Computed values

At the HSE06 level, a neutral Pt vacancy (12-fold site) in Pt$_5$CuP (P4/mmm) (28-atom cell) shows a near-Fermi-level density of states (DOS, window half-width ≈ 0.4 eV) of 0.463 states/eV per atom.

At the r2SCAN level, K$_2$CdGeO$_4$ (100) (I$\bar{4}$) (5.9 Å film) shows an average nearest-neighbor distance of 2.035 angstrom, a distance between the top and bottom atomic planes of the slab of 4.607 angstrom and a minimum interatomic distance of 1.755 angstrom.

According to r2SCAN, Bi$_4$MoWO$_{12}$ (Cm) has a ρ$_{calc}$ of 8.724 g/cm^3, an average nearest-neighbor distance of 2.046 angstrom, a cell length a of 16.16 angstrom, a cell parameter along the b axis of 3.817 angstrom, a cell length c of 8.255 angstrom and an angle β between the conventional lattice vectors a and c of 102.2 °.

According to r2SCAN, a neutral Rb vacancy in Rb$_2$PbTe$_2$ (Ibam) (30-atom cell, from the pure elements) has a defect formation energy of 2.41 eV.

At the rev-vdW-DF2 level, La$_2$RhSi$_3$ (P6/mmm) shows a near-Fermi-level density of states (DOS, window half-width ≈ 0.4 eV) of 0.464 states/eV per atom.

According to PBEsol, a neutral In vacancy (next to 2 As and 2 P) in In$_4$GaP$_4$As (I$\bar{4}$m2) (30-atom cell, from the pure elements) has a defect formation energy of 2.65 eV.

At the LDA level, P incorporated on the Se sublattice (site 1 of 3) in Nb$_2$Mo$_2$S$_5$Se$_3$ (P1) (1 in 6) shows a near-Fermi-level density of states (DOS, window half-width ≈ 0.4 eV) of 0.570 states/eV per atom.

At the PBEsol level, Cd incorporated on the Ga sublattice in Ti$_4$NiGaN$_2$ (P$\bar{6}$m2) (1 in 4) shows a substitution energy of 1.30 eV.

At the HSE06 level, Si incorporated on the Ga sublattice (site 2 of 3) in Ba$_2$Au$_3$Ga$_4$Ge (C222) (1 in 12) (remark: doubtful: it includes the strain energy of another functional's geometry) shows a substitution energy of 0.36 eV.

At the r2SCAN level, a neutral Ni vacancy in Sc$_4$NiCu$_3$ (P4/mmm) (32-atom cell) shows an average outward movement of the atoms coordinating the defect site of -0.020 angstrom and a displacement d$_{max}$ of the most displaced host atom of 0.165 angstrom.

According to vdW-DF3-opt2, the (100) surface of Zn2In3 (P4/mbm) (7.2 Å film) has a near-Fermi-level density of states (DOS, window half-width ≈ 0.2 eV) of 0.357 states/eV per atom.

According to LDA, V$_2$Al$_3$ (001) (P4$_1$32) (8.3 Å film) has a WF of 4.11 eV.

At the AM05 level, Sc$_2$Zn$_2$Al (P4/mbm) (remark: doubtful: it includes the strain energy of another functional's geometry) shows a formation energy per atom of -0.34 eV atom⁻¹.

At the GAM level, Bi incorporated on the Te sublattice in AgHg$_2$InTe$_4$ (I$\bar{4}$2m) (1 in 16) (remark: doubtful) shows a M$_{tot}$ per cell of 0.489 μB and a maximum spin magnetic moment on a single atom of 0.078 μB.

According to r2SCAN+rVV10, an atomically thin sheet of Ge$_8$S$_3$Se$_3$Te$_2$ (Cm) (1 layer) has an average nearest-neighbor distance of 2.510 angstrom, a thickness d from the bottommost to the topmost atom of 8.206 angstrom, a cell length a of 7.591 angstrom and a cell parameter along the b axis of 9.276 angstrom.

According to r2SCAN, the (010) surface of IrTe5 (C2/m) (6.1 Å film) has a near-Fermi-level density of states (DOS, window half-width ≈ 0.2 eV) of 0.542 states/eV per atom.